Simulation summary

When orthorhombic BaHgSe2 (Pmc2_1, no. 26) is calculated with r2SCAN+rVV10 and r2SCAN (remark: signs depend on the cell's orientation), the piezoelectric constant d15 is 23.6 pC/N, the piezoelectric constant d24 is 2.0 pC/N, the piezoelectric constant d31 is 5.2 pC/N, the piezoelectric constant d32 is -4.8 pC/N and the piezoelectric constant d33 is 4.0 pC/N.

We ran r²SCAN on tetragonal Na5Tb4Si4O16F (I-4, no. 82) (remark: signs depend on the cell's orientation) and found that its piezoelectric constant d14 is -1.1 pC/N, its piezoelectric constant d15 is -0.3 pC/N, its piezoelectric constant d31 is -3.0 pC/N and its piezoelectric constant d36 is -4.2 pC/N.